Relaxed structures from a DFT study of the ligand transfer F* + Ga(CH3)3 → CH3* + GaF(CH3)2, which hands CH3 to a top Sc atom (originally bonded to 5 F) on ScF3(100) at its fivefold site

They can include metastable forms and reference structures, such as a clean host or a free molecule. Learned potentials proposed many of the starting structures, and made any amorphous part.

A slab (C3F90GaH9Sc30), relaxed in r2SCAN+rVV10 with the first 35 atoms held:
133
Lattice="12.7155 0 0 0 12.7155 0 0 0 30" pbc="T T F"
F 8.837 1.39 6.002
F 1.21 3.934 6.002
F 6.298 6.477 6
F 11.379 9.02 6.001
F 3.749 11.561 6.002
Sc 8.912 1.263 7.825
Sc 1.282 3.806 7.824
Sc 6.368 6.349 7.822
Sc 11.455 8.892 7.823
Sc 3.825 11.435 7.824
F 10.866 0.598 7.906
F 0.639 1.844 7.917
F 3.237 3.141 7.907
F 5.725 4.387 7.915
F 8.323 5.684 7.906
F 10.812 6.931 7.918
F 0.694 8.227 7.902
F 3.183 9.474 7.919
F 5.78 10.771 7.904
F 8.268 12.017 7.918
F 4.487 0.663 8.087
F 6.963 1.904 8.101
F 9.573 3.205 8.089
F 12.049 4.447 8.099
F 1.943 5.748 8.091
F 4.419 6.989 8.096
F 7.029 8.292 8.088
F 9.506 9.533 8.1
F 12.117 10.835 8.087
F 1.877 12.076 8.102
Sc 0.005 0.001 8.293
Sc 5.091 2.544 8.293
Sc 10.177 5.087 8.293
Sc 2.548 7.63 8.292
Sc 7.634 10.173 8.293
F 8.996 1.201 10.01
F 1.289 3.705 10.013
F 6.381 6.259 9.967
F 11.531 8.802 9.958
F 3.915 11.313 9.969
F 12.616 0.187 10.199
F 5.049 2.668 10.206
F 10.156 5.14 10.206
F 2.481 7.767 10.211
F 7.528 10.273 10.207
Sc 6.356 6.35 11.922
Sc 11.45 8.901 11.908
F 12.063 10.822 11.949
Sc 3.826 11.438 11.919
F 1.907 12.068 11.896
F 4.463 0.633 12.006
Sc 8.913 1.261 11.987
F 6.998 1.904 12.014
Sc 1.286 3.81 11.988
F 1.887 5.741 12.001
F 4.44 6.981 12.04
F 6.977 8.27 12.033
F 9.526 9.507 11.987
F 3.195 3.174 12.135
F 9.546 3.182 12.15
F 8.26 5.728 12.056
F 10.853 6.993 12.071
F 8.296 12.058 12.117
F 12.073 4.423 12.154
F 5.732 4.452 12.206
F 0.64 8.303 12.218
F 3.2 9.538 12.205
F 5.721 10.817 12.24
Sc 0.018 12.707 12.226
F 10.831 0.646 12.267
F 0.661 1.895 12.262
Sc 5.099 2.535 12.277
Sc 10.171 5.098 12.251
Sc 2.542 7.627 12.278
Sc 7.635 10.166 12.27
F 8.746 1.232 14.037
F 1.404 3.937 14.041
F 6.376 6.444 14.001
F 11.348 9 13.988
F 3.676 11.599 13.988
F 5.116 2.432 14.235
F 10.031 5.376 14.175
F 2.601 7.513 14.237
F 7.721 10.108 14.228
F 0.198 12.375 14.164
F 10.842 0.596 15.822
F 0.632 1.869 15.839
F 9.489 3.228 15.784
F 12.066 4.49 15.804
Sc 6.347 6.374 15.92
Sc 11.434 8.909 15.905
Sc 3.813 11.448 15.897
Sc 8.936 1.303 15.99
Sc 1.238 3.802 15.991
F 5.733 4.492 16.109
F 0.591 8.279 16.076
F 3.204 9.569 16.117
F 5.685 10.831 16.085
F 3.119 3.147 16.201
Sc 10.154 5.11 16.244
F 6.969 8.239 16.223
F 8.329 12.127 16.216
Sc 0.02 12.686 16.184
F 4.438 0.574 16.294
F 7.061 1.899 16.307
F 1.867 5.663 16.333
F 8.197 5.77 16.329
F 4.492 6.966 16.303
F 10.819 7.069 16.304
F 9.59 9.534 16.279
F 12.077 10.749 16.334
F 1.956 12.044 16.349
Sc 5.091 2.542 16.386
Sc 2.529 7.613 16.376
Sc 7.636 10.196 16.37
H 10.143 2.32 17.64
H 12.471 3.627 17.746
F 10.358 4.736 18.044
F 12.612 0.255 18.091
H 9.911 0.578 18.222
H 1.267 2.633 18.168
F 5.07 2.652 18.215
F 2.43 7.77 18.199
F 7.545 10.236 18.199
C 10.045 1.634 18.483
C 0.375 3.166 18.519
H 9.234 1.973 19.126
H 0.672 3.941 19.225
Ga 11.881 1.758 19.312
C 12.251 1.035 21.083
H 11.825 0.036 21.188
H 0.611 0.971 21.253
H 11.822 1.666 21.863

A slab (C3F90GaH9Sc30), relaxed in r2SCAN+rVV10 with the first 35 atoms held:
133
Lattice="12.7155 0 0 0 12.7155 0 0 0 30" pbc="T T F"
F 8.837 1.39 6.002
F 1.21 3.934 6.002
F 6.298 6.477 6
F 11.379 9.02 6.001
F 3.749 11.561 6.002
Sc 8.912 1.263 7.825
Sc 1.282 3.806 7.824
Sc 6.368 6.349 7.822
Sc 11.455 8.892 7.823
Sc 3.825 11.435 7.824
F 10.866 0.598 7.906
F 0.639 1.844 7.917
F 3.237 3.141 7.907
F 5.725 4.387 7.915
F 8.323 5.684 7.906
F 10.812 6.931 7.918
F 0.694 8.227 7.902
F 3.183 9.474 7.919
F 5.78 10.771 7.904
F 8.268 12.017 7.918
F 4.487 0.663 8.087
F 6.963 1.904 8.101
F 9.573 3.205 8.089
F 12.049 4.447 8.099
F 1.943 5.748 8.091
F 4.419 6.989 8.096
F 7.029 8.292 8.088
F 9.506 9.533 8.1
F 12.117 10.835 8.087
F 1.877 12.076 8.102
Sc 0.005 0.001 8.293
Sc 5.091 2.544 8.293
Sc 10.177 5.087 8.293
Sc 2.548 7.63 8.292
Sc 7.634 10.173 8.293
F 8.995 1.163 9.998
F 1.351 3.694 9.973
F 6.427 6.222 9.971
F 11.535 8.812 9.97
F 3.912 11.317 9.974
F 12.612 0.134 10.208
F 4.997 2.688 10.206
F 10.085 5.198 10.205
F 2.468 7.766 10.208
F 7.538 10.313 10.205
Sc 1.287 3.808 11.925
Sc 6.37 6.35 11.924
F 7 8.264 11.948
Sc 11.453 8.893 11.924
Sc 3.824 11.439 11.925
F 1.907 12.069 11.914
F 4.458 0.636 12.013
Sc 8.911 1.26 11.976
F 6.989 1.904 11.957
F 12.087 4.442 11.983
F 1.915 5.724 12.012
F 4.451 6.985 11.994
F 9.538 9.53 11.985
F 9.561 3.182 12.059
F 10.828 6.995 12.114
F 12.089 10.809 12.05
F 0.658 1.904 12.193
F 3.184 3.181 12.212
F 5.736 4.455 12.216
F 8.268 5.719 12.218
F 0.641 8.272 12.214
F 3.196 9.537 12.205
F 5.717 10.808 12.246
F 8.282 12.061 12.195
F 10.827 0.629 12.263
Sc 5.103 2.537 12.269
Sc 10.188 5.083 12.263
Sc 2.554 7.625 12.27
Sc 7.634 10.158 12.263
Sc 0.019 12.709 12.253
F 8.752 1.382 13.994
F 1.194 3.926 13.996
F 6.302 6.537 13.992
F 11.344 8.954 13.999
F 3.66 11.602 13.995
F 5.148 2.437 14.224
F 10.324 5.142 14.213
F 2.61 7.513 14.226
F 7.665 9.941 14.209
F 0.257 12.564 14.211
F 10.849 0.616 15.761
Sc 1.283 3.819 15.91
Sc 6.365 6.381 15.906
Sc 11.433 8.889 15.916
Sc 3.79 11.464 15.906
F 8.278 12.068 15.888
Sc 8.916 1.259 15.972
F 9.543 3.167 15.969
F 3.151 3.185 16.101
F 5.766 4.5 16.122
F 8.246 5.772 16.097
F 0.598 8.269 16.102
F 3.18 9.583 16.107
F 5.652 10.803 16.096
F 0.681 1.922 16.171
F 4.431 0.586 16.273
F 7.04 1.87 16.283
F 12.145 4.409 16.293
Sc 10.177 5.066 16.342
F 1.905 5.664 16.28
F 4.503 6.975 16.275
F 10.846 7.033 16.282
F 9.585 9.509 16.277
Sc 7.623 10.185 16.334
F 12.084 10.75 16.251
Sc 12.704 12.707 16.269
Sc 5.113 2.544 16.367
Sc 2.549 7.628 16.366
F 6.974 8.218 16.367
F 1.939 12.055 16.408
H 9.432 0.09 17.875
H 10.069 1.845 17.858
F 12.329 0.14 18.14
F 7.661 10.484 18.145
F 5.017 2.657 18.192
F 10.051 4.904 18.166
F 2.497 7.744 18.191
C 9.544 1.048 18.391
H 8.608 1.392 18.828
Ga 10.975 0.547 19.749
H 11.981 2.893 19.799
H 10.236 10.817 19.756
C 10.799 11.447 20.447
C 11.94 2.065 20.51
H 11.778 10.998 20.622
H 0.243 1.782 20.781
H 11.448 2.434 21.411
H 10.264 11.446 21.399

A slab (C3F90GaH9Sc30), relaxed in r2SCAN+rVV10 with the first 35 atoms held:
133
Lattice="12.7155 0 0 0 12.7155 0 0 0 30" pbc="T T F"
F 8.837 1.39 6.002
F 1.21 3.934 6.002
F 6.298 6.477 6
F 11.379 9.02 6.001
F 3.749 11.561 6.002
Sc 8.912 1.263 7.825
Sc 1.282 3.806 7.824
Sc 6.368 6.349 7.822
Sc 11.455 8.892 7.823
Sc 3.825 11.435 7.824
F 10.866 0.598 7.906
F 0.639 1.844 7.917
F 3.237 3.141 7.907
F 5.725 4.387 7.915
F 8.323 5.684 7.906
F 10.812 6.931 7.918
F 0.694 8.227 7.902
F 3.183 9.474 7.919
F 5.78 10.771 7.904
F 8.268 12.017 7.918
F 4.487 0.663 8.087
F 6.963 1.904 8.101
F 9.573 3.205 8.089
F 12.049 4.447 8.099
F 1.943 5.748 8.091
F 4.419 6.989 8.096
F 7.029 8.292 8.088
F 9.506 9.533 8.1
F 12.117 10.835 8.087
F 1.877 12.076 8.102
Sc 0.005 0.001 8.293
Sc 5.091 2.544 8.293
Sc 10.177 5.087 8.293
Sc 2.548 7.63 8.292
Sc 7.634 10.173 8.293
F 8.997 1.202 10.011
F 1.294 3.705 10.012
F 6.397 6.26 9.969
F 11.524 8.787 9.959
F 3.922 11.313 9.968
F 12.611 0.186 10.198
F 5.036 2.667 10.207
F 10.141 5.148 10.207
F 2.479 7.772 10.209
F 7.533 10.268 10.209
Sc 6.355 6.35 11.923
Sc 11.449 8.903 11.908
F 12.057 10.82 11.935
Sc 3.823 11.437 11.918
F 1.91 12.071 11.881
F 4.464 0.632 12.013
Sc 8.914 1.261 11.987
F 6.997 1.906 12.004
Sc 1.286 3.808 11.987
F 1.887 5.741 11.988
F 4.442 6.98 12.031
F 9.524 9.504 11.993
F 9.544 3.187 12.147
F 12.071 4.427 12.138
F 8.264 5.731 12.087
F 10.849 6.991 12.091
F 6.978 8.268 12.051
F 8.295 12.061 12.125
F 3.194 3.177 12.153
F 5.736 4.449 12.192
Sc 10.173 5.097 12.241
F 0.638 8.298 12.218
F 3.199 9.535 12.201
F 5.721 10.814 12.237
Sc 0.019 12.704 12.236
F 10.827 0.647 12.271
F 0.661 1.899 12.263
Sc 5.1 2.534 12.275
Sc 2.541 7.625 12.272
Sc 7.634 10.168 12.274
F 8.729 1.265 14.036
F 1.375 3.973 14.041
F 6.365 6.423 14.002
F 11.347 8.99 13.987
F 3.682 11.589 13.985
F 0.214 12.343 14.148
F 5.114 2.449 14.235
F 10.063 5.334 14.193
F 2.609 7.506 14.229
F 7.723 10.123 14.234
F 10.83 0.574 15.732
F 0.679 1.862 15.751
F 9.54 3.219 15.874
F 12.059 4.466 15.903
Sc 6.35 6.365 15.92
Sc 11.44 8.909 15.904
Sc 3.812 11.44 15.896
Sc 8.951 1.283 15.988
Sc 1.252 3.781 15.99
F 5.749 4.485 16.128
F 0.589 8.251 16.069
F 3.213 9.554 16.103
F 5.688 10.819 16.103
F 3.129 3.153 16.231
Sc 10.165 5.109 16.222
F 6.985 8.222 16.205
Sc 0.022 12.687 16.21
F 4.452 0.567 16.279
F 7.071 1.905 16.269
F 1.873 5.658 16.307
F 8.217 5.75 16.319
F 4.501 6.957 16.302
F 10.824 7.049 16.308
F 9.589 9.511 16.277
F 12.087 10.726 16.33
F 8.327 12.122 16.257
Sc 5.103 2.529 16.383
Sc 2.534 7.606 16.364
Sc 7.637 10.186 16.379
F 1.971 12.024 16.358
H 10.468 1.516 17.672
H 0.219 2.688 17.74
F 12.523 0.362 18.005
F 10.303 4.834 18.13
H 8.943 2.435 18.196
F 5.123 2.627 18.213
H 0.328 4.48 18.21
F 2.432 7.758 18.188
F 7.542 10.166 18.208
C 9.859 1.91 18.487
C 0.208 3.44 18.533
H 9.618 1.094 19.167
H 0.99 3.193 19.25
Ga 11.068 3.302 19.308
C 10.705 3.963 21.105
H 9.64 4.156 21.238
H 11.253 4.885 21.302
H 11.008 3.226 21.85

A slab (CF89H3Sc30), relaxed in r2SCAN+rVV10 with the first 35 atoms held:
123
Lattice="12.7155 0 0 0 12.7155 0 0 0 30" pbc="T T F"
F 8.837 1.39 6.002
F 1.21 3.934 6.002
F 6.298 6.477 6
F 11.379 9.02 6.001
F 3.749 11.561 6.002
Sc 8.912 1.263 7.825
Sc 1.282 3.806 7.824
Sc 6.368 6.349 7.822
Sc 11.455 8.892 7.823
Sc 3.825 11.435 7.824
F 10.866 0.598 7.906
F 0.639 1.844 7.917
F 3.237 3.141 7.907
F 5.725 4.387 7.915
F 8.323 5.684 7.906
F 10.812 6.931 7.918
F 0.694 8.227 7.902
F 3.183 9.474 7.919
F 5.78 10.771 7.904
F 8.268 12.017 7.918
F 4.487 0.663 8.087
F 6.963 1.904 8.101
F 9.573 3.205 8.089
F 12.049 4.447 8.099
F 1.943 5.748 8.091
F 4.419 6.989 8.096
F 7.029 8.292 8.088
F 9.506 9.533 8.1
F 12.117 10.835 8.087
F 1.877 12.076 8.102
Sc 0.005 0.001 8.293
Sc 5.091 2.544 8.293
Sc 10.177 5.087 8.293
Sc 2.548 7.63 8.292
Sc 7.634 10.173 8.293
F 8.978 1.157 9.984
F 1.35 3.699 9.984
F 6.416 6.236 9.976
F 11.511 8.792 9.976
F 3.926 11.317 9.978
F 12.619 0.157 10.196
F 4.979 2.685 10.205
F 10.122 5.222 10.207
F 2.478 7.746 10.212
F 7.535 10.313 10.207
F 1.9 12.084 11.828
F 6.988 1.914 11.894
Sc 1.296 3.801 11.939
Sc 6.37 6.35 11.932
Sc 11.441 8.894 11.929
Sc 3.806 11.444 11.93
F 4.462 0.632 12.034
Sc 8.906 1.265 11.96
F 9.577 3.178 12.013
F 12.104 4.459 12.022
F 1.929 5.716 12.044
F 4.452 6.995 12.037
F 6.997 8.266 11.976
F 9.526 9.532 12.006
F 12.084 10.808 12.012
F 10.818 0.613 12.164
F 0.636 1.908 12.207
F 3.191 3.162 12.219
F 5.727 4.457 12.208
F 8.271 5.71 12.19
F 10.813 7 12.191
F 0.627 8.258 12.198
F 3.175 9.542 12.198
F 8.27 12.07 12.204
Sc 0.013 12.706 12.226
Sc 5.115 2.532 12.265
Sc 10.19 5.075 12.266
Sc 2.546 7.628 12.276
Sc 7.619 10.169 12.265
F 5.699 10.807 12.254
F 8.683 1.446 13.977
F 1.259 3.871 14.018
F 6.347 6.498 14.004
F 11.376 9.039 14.007
F 3.571 11.608 14.004
F 5.242 2.412 14.221
F 10.273 5.025 14.221
F 2.571 7.557 14.238
F 7.643 10.003 14.217
F 0.434 12.476 14.15
F 10.924 0.622 14.896
Sc 9.206 1.168 15.874
Sc 1.381 3.791 15.93
Sc 6.395 6.363 15.919
Sc 11.404 8.915 15.921
Sc 3.666 11.512 15.925
F 8.447 12.035 15.983
Sc 12.473 0.083 16.066
F 3.239 3.136 16.136
F 5.823 4.468 16.124
F 8.277 5.729 16.145
F 10.863 7.027 16.147
F 5.576 10.846 16.077
F 0.628 1.923 16.226
F 9.722 3.078 16.161
F 4.515 6.97 16.248
F 0.576 8.316 16.178
F 3.124 9.615 16.158
F 4.428 0.591 16.268
F 7.255 1.792 16.297
F 12.232 4.434 16.267
F 1.96 5.654 16.27
F 6.974 8.22 16.332
F 9.54 9.471 16.298
Sc 7.563 10.208 16.334
F 11.983 10.828 16.28
Sc 5.298 2.475 16.355
Sc 10.244 5.051 16.352
Sc 2.549 7.638 16.374
F 1.796 12.121 16.448
C 10.893 0.64 17.704
H 9.916 0.25 18.041
H 10.987 1.659 18.096
F 5.173 2.595 18.177
F 10.204 5.084 18.184
F 2.512 7.715 18.203
F 7.537 10.433 18.152
H 11.559 0.028 18.34

A slab (C3F90GaH9Sc30), relaxed in r2SCAN+rVV10 with the first 35 atoms held:
133
Lattice="12.7155 0 0 0 12.7155 0 0 0 30" pbc="T T F"
F 8.837 1.39 6.002
F 1.21 3.934 6.002
F 6.298 6.477 6
F 11.379 9.02 6.001
F 3.749 11.561 6.002
Sc 8.912 1.263 7.825
Sc 1.282 3.806 7.824
Sc 6.368 6.349 7.822
Sc 11.455 8.892 7.823
Sc 3.825 11.435 7.824
F 10.866 0.598 7.906
F 0.639 1.844 7.917
F 3.237 3.141 7.907
F 5.725 4.387 7.915
F 8.323 5.684 7.906
F 10.812 6.931 7.918
F 0.694 8.227 7.902
F 3.183 9.474 7.919
F 5.78 10.771 7.904
F 8.268 12.017 7.918
F 4.487 0.663 8.087
F 6.963 1.904 8.101
F 9.573 3.205 8.089
F 12.049 4.447 8.099
F 1.943 5.748 8.091
F 4.419 6.989 8.096
F 7.029 8.292 8.088
F 9.506 9.533 8.1
F 12.117 10.835 8.087
F 1.877 12.076 8.102
Sc 0.005 0.001 8.293
Sc 5.091 2.544 8.293
Sc 10.177 5.087 8.293
Sc 2.548 7.63 8.292
Sc 7.634 10.173 8.293
F 8.947 1.148 10.017
F 1.322 3.691 9.968
F 6.418 6.202 9.972
F 11.52 8.762 9.973
F 3.916 11.3 9.966
F 12.651 0.158 10.201
F 5.049 2.699 10.207
F 10.104 5.24 10.209
F 2.467 7.782 10.207
F 7.546 10.358 10.201
Sc 1.274 3.805 11.921
Sc 6.363 6.347 11.922
F 6.984 8.267 11.887
Sc 11.453 8.892 11.924
Sc 3.823 11.436 11.914
F 1.915 12.061 11.93
F 4.456 0.636 11.968
Sc 8.913 1.259 12.005
F 9.535 3.191 11.993
F 12.074 4.438 12.007
F 1.899 5.731 11.976
F 4.443 6.971 11.991
F 9.528 9.515 11.971
F 12.086 10.802 11.954
F 6.981 1.886 12.061
F 3.179 3.19 12.143
F 10.825 0.621 12.206
F 0.659 1.905 12.227
F 8.264 5.736 12.219
F 10.827 6.995 12.217
F 0.635 8.269 12.235
F 3.201 9.532 12.212
Sc 7.631 10.153 12.227
F 5.724 10.803 12.235
Sc 5.088 2.535 12.266
F 5.742 4.453 12.253
Sc 10.175 5.076 12.273
Sc 2.548 7.619 12.266
F 8.279 12.051 12.266
Sc 0.016 12.699 12.262
F 8.906 1.432 14.027
F 1.253 3.983 13.985
F 6.311 6.6 13.994
F 11.347 9.089 13.996
F 3.729 11.614 13.98
F 4.984 2.433 14.218
F 10.248 4.997 14.231
F 2.627 7.494 14.222
F 7.635 9.802 14.182
F 0.161 12.479 14.187
F 8.25 12.002 15.666
Sc 1.264 3.805 15.896
Sc 6.36 6.382 15.901
Sc 11.439 8.901 15.904
Sc 3.794 11.452 15.888
F 10.802 0.56 16.008
Sc 8.891 1.214 16.03
F 0.648 1.921 15.983
F 6.983 1.864 16.074
F 5.728 4.509 16.067
F 8.223 5.746 16.106
F 10.833 7.029 16.129
F 0.598 8.27 16.058
F 3.22 9.559 16.092
F 5.68 10.773 16.09
F 3.116 3.168 16.221
Sc 7.631 10.177 16.193
F 4.438 0.559 16.327
Sc 5.094 2.538 16.343
F 9.533 3.113 16.27
F 12.136 4.411 16.314
F 1.902 5.661 16.279
F 4.509 6.98 16.307
F 9.555 9.493 16.299
F 1.952 12.002 16.31
Sc 10.167 5.049 16.371
Sc 2.542 7.617 16.356
F 6.984 8.232 16.422
F 12.049 10.722 16.422
Sc 12.709 12.703 16.366
F 8.751 0.682 17.952
F 7.674 10.732 18.072
F 5.16 2.643 18.178
F 10.091 5.227 18.194
F 2.452 7.775 18.181
C 0.119 0.365 18.506
H 1.032 0.932 18.727
H 11.986 0.955 18.874
H 10.554 11.164 18.976
H 0.162 12.163 19.104
H 6.048 0.597 19.258
Ga 8.277 12.136 19.367
C 9.975 11.372 19.877
C 6.599 0.081 20.046
H 9.823 10.441 20.424
H 5.997 11.97 20.425
H 10.556 12.051 20.499
H 6.754 0.791 20.859

A slab (C3F90GaH9Sc30), relaxed in r2SCAN+rVV10 with the first 35 atoms held:
133
Lattice="12.7155 0 0 0 12.7155 0 0 0 30" pbc="T T F"
F 8.837 1.39 6.002
F 1.21 3.934 6.002
F 6.298 6.477 6
F 11.379 9.02 6.001
F 3.749 11.561 6.002
Sc 8.912 1.263 7.825
Sc 1.282 3.806 7.824
Sc 6.368 6.349 7.822
Sc 11.455 8.892 7.823
Sc 3.825 11.435 7.824
F 10.866 0.598 7.906
F 0.639 1.844 7.917
F 3.237 3.141 7.907
F 5.725 4.387 7.915
F 8.323 5.684 7.906
F 10.812 6.931 7.918
F 0.694 8.227 7.902
F 3.183 9.474 7.919
F 5.78 10.771 7.904
F 8.268 12.017 7.918
F 4.487 0.663 8.087
F 6.963 1.904 8.101
F 9.573 3.205 8.089
F 12.049 4.447 8.099
F 1.943 5.748 8.091
F 4.419 6.989 8.096
F 7.029 8.292 8.088
F 9.506 9.533 8.1
F 12.117 10.835 8.087
F 1.877 12.076 8.102
Sc 0.005 0.001 8.293
Sc 5.091 2.544 8.293
Sc 10.177 5.087 8.293
Sc 2.548 7.63 8.292
Sc 7.634 10.173 8.293
F 8.998 1.202 10.011
F 1.295 3.703 10.011
F 6.396 6.261 9.969
F 11.524 8.786 9.958
F 3.921 11.313 9.968
F 12.61 0.187 10.198
F 5.033 2.667 10.206
F 10.141 5.149 10.207
F 2.479 7.772 10.209
F 7.533 10.268 10.209
Sc 6.355 6.35 11.924
Sc 11.449 8.904 11.908
F 12.058 10.82 11.931
Sc 3.822 11.437 11.918
F 1.91 12.074 11.881
F 4.465 0.632 12.015
Sc 8.913 1.262 11.988
F 6.997 1.908 11.999
Sc 1.286 3.808 11.986
F 1.89 5.74 11.985
F 4.443 6.983 12.033
F 9.524 9.507 11.993
F 9.545 3.187 12.147
F 12.071 4.429 12.133
F 8.263 5.728 12.086
F 10.846 6.992 12.093
F 6.98 8.267 12.052
F 8.292 12.062 12.127
F 3.192 3.174 12.157
F 5.732 4.45 12.191
Sc 10.173 5.097 12.241
F 0.636 8.295 12.217
F 3.196 9.536 12.2
F 5.72 10.812 12.236
Sc 0.018 12.705 12.235
F 10.825 0.645 12.273
F 0.658 1.9 12.263
Sc 5.099 2.534 12.274
Sc 2.54 7.625 12.272
Sc 7.633 10.168 12.274
F 8.722 1.27 14.038
F 1.368 3.978 14.037
F 6.368 6.42 14.004
F 11.349 8.994 13.986
F 3.682 11.585 13.985
F 0.212 12.341 14.147
F 5.124 2.447 14.235
F 10.061 5.333 14.193
F 2.608 7.505 14.228
F 7.722 10.123 14.234
F 10.826 0.57 15.729
F 0.673 1.863 15.747
F 9.531 3.221 15.876
F 12.056 4.461 15.901
Sc 6.351 6.363 15.922
Sc 11.44 8.91 15.903
Sc 3.811 11.438 15.896
Sc 8.949 1.284 15.99
Sc 1.251 3.781 15.986
F 5.751 4.483 16.132
F 0.588 8.249 16.07
F 3.211 9.552 16.104
F 5.686 10.814 16.105
F 3.128 3.151 16.203
Sc 10.164 5.11 16.223
F 6.987 8.221 16.207
Sc 0.02 12.686 16.208
F 4.456 0.564 16.271
F 7.071 1.907 16.293
F 1.872 5.657 16.305
F 8.217 5.749 16.33
F 4.501 6.955 16.301
F 10.822 7.05 16.302
F 9.59 9.513 16.275
F 12.087 10.726 16.333
F 8.323 12.123 16.254
Sc 5.098 2.528 16.382
Sc 2.534 7.604 16.364
Sc 7.637 10.186 16.378
F 1.97 12.025 16.354
H 10.493 1.554 17.646
H 0.254 2.684 17.747
F 12.529 0.365 18.004
F 10.323 4.838 18.129
H 8.962 2.427 18.226
F 5.067 2.63 18.211
H 0.352 4.484 18.19
F 2.433 7.755 18.188
F 7.547 10.171 18.208
C 9.895 1.915 18.484
C 0.238 3.448 18.527
H 9.691 1.079 19.152
H 1.025 3.218 19.245
Ga 11.099 3.31 19.306
C 10.733 3.976 21.1
H 9.679 4.235 21.205
H 11.332 4.86 21.32
H 10.967 3.214 21.846
